| Compound | Symmetry | Case | Theory | Result | lab value |
|---|---|---|---|---|---|
| SnBiSbSe4 | R3m | - | r²SCAN | formation energy from the elements -0.1 eV atom⁻¹ | - |
| InBi | Pmmn | - | GGA-PBEsol | DOS near E_F (about ±0.4 eV) 0.480 states/eV per atom | - |
| V4Nb2N3 | C2/m | - | MACE-MPA-0 (machine-learned potential) | bulk elastic modulus 264 GPa | - |
| Fe3C | Pnma | +1.5% biaxial strain in the (100) plane | r²SCAN | theoretical energy gap 0.0 eV | unstrained Fe3C (Pnma): band gap 0 eV (a metal, no gap) |
| AgPd2FeO4 | C2/m | -3% biaxial strain in the (001) plane | GGA-PBE | theoretical energy gap 0.0 eV | - |
| Ge3Si2C3 | Pm | +1.6% (100) biaxial strain | MACE-MPA-0 (machine-learned potential) | strain-induced change in total energy 3.440 meV/atom; half-trace of the in-plane stress tensor (compression negative) 2.436 GPa | - |
| VOF | R-3 | - | revTPSS | highest spin moment of any atom 1.850 μB | - |
| Zn3SSe2 | Imm2 | - | DFT-LDA | mean atomic volume 21 Å3/atom | - |